ScSi2Y2 (P4/mbm, tetragonal) by r2SCAN => mean Bader basin volume (Y) 17.2 Å³, mean Bader basin volume (Sc) 18.5 Å³, mean Bader basin volume (Si) 29.3 Å³
Au2Ba3 (R-3c, rhombohedral) by r2SCAN => mean Bader basin volume (Ba) 39.9 Å³, mean Bader basin volume (Au) 50.7 Å³